First-principles data

- C17H13F3N2O3S (P-1): r²SCAN+rVV10 electron occupation of the 2p subshell per nitrogen atom 3.0, centre of gravity of the occupied N 2p states with respect to the top of the valence band -4.60 eV, electron occupation of the 3p subshell per sulfur atom 1.4, centre of gravity of the occupied S 3p states with respect to the top of the valence band -6.09 eV, electron occupation of the 2p subshell per fluorine atom 5.1, centre of gravity of the occupied F 2p states with respect to the top of the valence band -6.01 eV
- MoO3 (molybdenum trioxide) (#129): r2SCAN electron occupation of the 4d subshell per molybdenum atom 3.3, centre of gravity of the occupied Mo 4d states with respect to the top of the valence band -4.84 eV, electron occupation of the 2p subshell per oxygen atom 4.7, centre of gravity of the occupied O 2p states with respect to the top of the valence band -3.10 eV
- PaK6O6 (#148): r2SCAN electron occupation of the 2p subshell per oxygen atom 4.9, centre of gravity of the occupied O 2p states with respect to the top of the valence band -1.18 eV
- AgSrSeF (#129): r2SCAN electron occupation of the 4d subshell per silver atom 9.9, centre of gravity of the occupied Ag 4d states with respect to the top of the valence band -3.60 eV, electron occupation of the 4p subshell per selenium atom 5.1, centre of gravity of the occupied Se 4p states with respect to the top of the valence band -2.19 eV, electron occupation of the 2p subshell per fluorine atom 5.8, centre of gravity of the occupied F 2p states with respect to the top of the valence band -5.28 eV
- SnMn3Cl8 (#166): r²SCAN+U+rVV10 electron occupation of the 3d subshell per manganese atom 5.2, centre of gravity of the occupied Mn 3d states with respect to the top of the valence band -3.66 eV, electron occupation of the 5s subshell per tin atom 2.0, centre of gravity of the occupied Sn 5s states with respect to the top of the valence band -4.57 eV, electron occupation of the 5p subshell per tin atom 1.4, electron occupation of the 3p subshell per chlorine atom 5.6
- MgLa4Si3O13 (#173): r2SCAN electron occupation of the 2p subshell per oxygen atom 5.0, centre of gravity of the occupied O 2p states with respect to the top of the valence band -1.98 eV
- YBa3Sb2O9 (#164): r2SCAN electron occupation of the 5p subshell per antimony atom 1.2, mean energy of the filled antimony 5p states measured from the Fermi level -7.10 eV, electron occupation of the 2p subshell per oxygen atom 5.1, mean energy of the filled oxygen 2p states measured from the Fermi level -4.86 eV
- Y4BBr6 (#55): r²SCAN+rVV10 electron occupation of the 4d subshell per yttrium atom 1.8, mean energy of the filled yttrium 4d states measured from the Fermi level -3.36 eV, electron occupation of the 2p subshell per boron atom 2.7, mean energy of the filled boron 2p states measured from the Fermi level -1.41 eV, electron occupation of the 4p subshell per bromine atom 5.3, mean energy of the filled bromine 4p states measured from the Fermi level -5.07 eV
- Ni2SnAs (Pmmn): r2SCAN electron occupation of the 4s subshell per arsenic atom 1.7, mean energy of the filled arsenic 4s states measured from the Fermi level -11.78 eV, electron occupation of the 4p subshell per arsenic atom 3.7, mean energy of the filled arsenic 4p states measured from the Fermi level -4.31 eV
- PtMn2I8 (#12): r²SCAN+U+rVV10 electron occupation of the 3d subshell per manganese atom 5.2, centre of gravity of the occupied Mn 3d states with respect to the top of the valence band -3.86 eV, electron occupation of the 5d subshell per platinum atom 8.6, centre of gravity of the occupied Pt 5d states with respect to the top of the valence band -3.54 eV, electron occupation of the 5p subshell per iodine atom 5.3, centre of gravity of the occupied I 5p states with respect to the top of the valence band -1.89 eV
- Bi4HfYCa2 (#10): r²SCAN+rVV10 electron occupation of the 4d subshell per yttrium atom 2.0, electron occupation of the 5d subshell per hafnium atom 2.7, electron occupation of the 6s subshell per bismuth atom 1.7, mean energy of the filled bismuth 6s states measured from the Fermi level -10.35 eV, electron occupation of the 6p subshell per bismuth atom 4.1, mean energy of the filled bismuth 6p states measured from the Fermi level -1.76 eV
- GaSrPO (#186): r2SCAN electron occupation of the 2p subshell per oxygen atom 5.2, centre of gravity of the occupied O 2p states with respect to the top of the valence band -2.79 eV
- In2NiBiS6 (#11): r²SCAN+rVV10 electron occupation of the 6s subshell per bismuth atom 1.9, centre of gravity of the occupied Bi 6s states with respect to the top of the valence band -10.08 eV, electron occupation of the 6p subshell per bismuth atom 2.2, electron occupation of the 3d subshell per nickel atom 8.5, centre of gravity of the occupied Ni 3d states with respect to the top of the valence band -2.36 eV, electron occupation of the 5s subshell per indium atom 0.9
- Ga12FeSc4 (#229): r2SCAN electron occupation of the 4p subshell per gallium atom 2.2, mean energy of the filled gallium 4p states measured from the Fermi level -3.83 eV
- InZn4La2Si3 (#115): r2SCAN electron occupation of the 5s subshell per indium atom 1.3, mean energy of the filled indium 5s states measured from the Fermi level -6.32 eV, electron occupation of the 5p subshell per indium atom 2.5, mean energy of the filled indium 5p states measured from the Fermi level -3.72 eV, electron occupation of the 3p subshell per silicon atom 3.5, mean energy of the filled silicon 3p states measured from the Fermi level -3.53 eV
- ZnTiZr4 (#65): r2SCAN electron occupation of the 4d subshell per zirconium atom 3.2, mean energy of the filled zirconium 4d states measured from the Fermi level -1.36 eV, electron occupation of the 3d subshell per titanium atom 2.9, mean energy of the filled titanium 3d states measured from the Fermi level -1.12 eV, electron occupation of the 3d subshell per zinc atom 9.9, mean energy of the filled zinc 3d states measured from the Fermi level -7.02 eV
- BiAuSrBa (#216): r²SCAN+rVV10 electron occupation of the 5p subshell per barium atom 6.0, centre of gravity of the occupied Ba 5p states with respect to the top of the valence band -13.67 eV, electron occupation of the 5d subshell per gold atom 9.9, centre of gravity of the occupied Au 5d states with respect to the top of the valence band -3.72 eV, electron occupation of the 6s subshell per bismuth atom 1.8, centre of gravity of the occupied Bi 6s states with respect to the top of the valence band -9.98 eV
- Zn4CuRh (#63): r2SCAN electron occupation of the 4d subshell per rhodium atom 8.9, mean energy of the filled rhodium 4d states measured from the Fermi level -2.43 eV, electron occupation of the 3d subshell per copper atom 9.8, mean energy of the filled copper 3d states measured from the Fermi level -3.38 eV, electron occupation of the 3d subshell per zinc atom 10, mean energy of the filled zinc 3d states measured from the Fermi level -7.73 eV
- Ti3FeN (Cmcm): r2SCAN electron occupation of the 3d subshell per titanium atom 2.8, mean energy of the filled titanium 3d states measured from the Fermi level -1.91 eV, electron occupation of the 3d subshell per iron atom 6.9, mean energy of the filled iron 3d states measured from the Fermi level -1.82 eV, electron occupation of the 2p subshell per nitrogen atom 4.2, mean energy of the filled nitrogen 2p states measured from the Fermi level -5.02 eV
- YMgPdGa (F-43m): r2SCAN electron occupation of the 4p subshell per gallium atom 2.7, mean energy of the filled gallium 4p states measured from the Fermi level -2.18 eV
- C14H18ClN3O4 (#2): r²SCAN+rVV10 electron occupation of the 2p subshell per nitrogen atom 3.3, centre of gravity of the occupied N 2p states with respect to the top of the valence band -5.66 eV, electron occupation of the 3p subshell per chlorine atom 5.7, centre of gravity of the occupied Cl 3p states with respect to the top of the valence band -1.03 eV
- Ir2BaP2 (#154): r2SCAN electron occupation of the 5p subshell per barium atom 6.0, centre of gravity of the occupied Ba 5p states with respect to the top of the valence band -13.01 eV, electron occupation of the 5d subshell per iridium atom 8.0, centre of gravity of the occupied Ir 5d states with respect to the top of the valence band -3.37 eV, electron occupation of the 3p subshell per phosphorus atom 3.7, centre of gravity of the occupied P 3p states with respect to the top of the valence band -4.61 eV
- Ga2CoSc3 (#62): r2SCAN electron occupation of the 4p subshell per gallium atom 2.7, mean energy of the filled gallium 4p states measured from the Fermi level -2.02 eV
- Tc3InO12 (#161): r2SCAN electron occupation of the 2p subshell per oxygen atom 4.6, centre of gravity of the occupied O 2p states with respect to the top of the valence band -1.59 eV